First-principles data

DFT (r2SCAN) gives C on Si's site next to interstitial H in beta-Si3N4 (P63/m) (net spin 1 μB at charge -2 and 0 μB at charge -3, in a metastable form at charge -2) (remark: one charge is never the lowest (negative U); the carrier changes its orbital on the way; such barriers missed their lab check, and real ones can be far lower) a classical capture barrier from the configuration-coordinate curves (electron capture at charge -2) of 0.12 eV, a Marcus capture barrier (electron capture at charge -2) of 0.02 eV and a Marcus capture barrier (hole capture at charge -3) of 0.15 eV.
DFT (r2SCAN) predicts that H_i-Sr_Hf in monoclinic HfO2 (net spin 1 μB at charge 0 and 0 μB at charge -1) (remark: one charge is never the lowest (negative U); such barriers missed their lab check, and real ones can be far lower) has a classical capture barrier from the configuration-coordinate curves (electron capture at charge 0) of 1.11 eV.
hybrid DFT (HSE06) gives Au_Si in 4H-SiC (on the hexagonal site of Si, net spin 2 μB at charge +1 and 3 μB at charge 0) (remark: from an extrapolated curve; such barriers missed their lab check, and real ones can be far lower) a classical capture barrier from the configuration-coordinate curves (hole capture at charge 0) of 0.08 eV.
DFT (r2SCAN) predicts that Zn_Si-C_Si in diamond cubic Si (#227) (net spin 1 μB at charge -1 and 0 μB at charge -2) (remark: such barriers missed their lab check, and real ones can be far lower) has a classical capture barrier from the configuration-coordinate curves (electron capture at charge -1) of 0.07 eV, a Marcus capture barrier (electron capture at charge -1) of 0.14 eV and a Marcus capture barrier (hole capture at charge -2) of 0.48 eV.
DFT (r2SCAN) gives Ag on Ga's site in wurtzite GaN (P63mc) (net spin 1 μB at charge -1 and 0 μB at charge -2, in a metastable form at charge -1) (remark: the carrier changes its orbital on the way; such barriers missed their lab check, and real ones can be far lower) a classical capture barrier from the configuration-coordinate curves (electron capture at charge -1) of 0.10 eV, a Marcus capture barrier (electron capture at charge -1) of 0.12 eV and a Marcus capture barrier (hole capture at charge -2) of 0.73 eV.
HISS gives vanadium at the Si position in alpha-quartz SiO2 (net spin 0 μB at charge +1 and 1 μB at charge 0) (remark: such barriers missed their lab check, and real ones can be far lower) a classical capture barrier from the configuration-coordinate curves (hole capture at charge 0) of 0.63 eV and a Marcus capture barrier (hole capture at charge 0) of 0.56 eV.
DD-r2SCAN predicts that Re_Zr in monoclinic ZrO2 (#14) (net spin 1 μB at charge -2 and 0 μB at charge -3) (remark: one charge is never the lowest (negative U); the spin is unsure; one vibration describes it poorly; such barriers missed their lab check, and real ones can be far lower) has a classical capture barrier from the configuration-coordinate curves (electron capture at charge -2) of 0.12 eV and a Marcus capture barrier (electron capture at charge -2) of 0.03 eV.
hybrid DFT (HSE06) gives Os on Ga's site in InGaZnO4 (P2/m) (with its cations ordered, net spin 1 μB at charge +2 and 0 μB at charge +1) (remark: the spin is unsure; such barriers missed their lab check, and real ones can be far lower) a classical capture barrier from the configuration-coordinate curves (electron capture at charge +2) of 0.00 eV, a Marcus capture barrier (electron capture at charge +2) of 0.00 eV and a Marcus capture barrier (hole capture at charge +1) of 0.30 eV.
HISS gives O_i in alpha-Al2O3 (net spin 2 μB at charge +2 and 1 μB at charge +1) (remark: the same atoms are lower as another defect; the spin is unsure; such barriers missed their lab check, and real ones can be far lower) a classical capture barrier from the configuration-coordinate curves (hole capture at charge +1) of 0.23 eV.
hybrid DFT (HSE06) predicts that V_Ga in monoclinic Ga2O3 (on the Ga site with 4 O neighbours at a mean 1.84 Å, net spin 2 μB at charge +1 and 1 μB at charge 0) (remark: the same atoms are lower as another defect; one charge is never the lowest (negative U); from an extrapolated curve; such barriers missed their lab check, and real ones can be far lower) has a classical capture barrier from the configuration-coordinate curves (electron capture at charge +1) of 0.28 eV.